Computed values

r2SCAN meta-GGA gives a C dangling bond (backed by three Si, a C adatom over a second-layer C) near the interface of nitrided SiO2 on the polar faces of 4H-SiC (0.4 Å into the amorphous SiO2 from interface 1, the Si face, (0001), of 4H-SiC against nitrided SiO2) (remark: one site in one model; shallow levels aren't counted) a favoured charge state with the Fermi energy at the 4H-SiC VBM of 1 e and a stable charge state at the CBM of 4H-SiC of 0.00 e.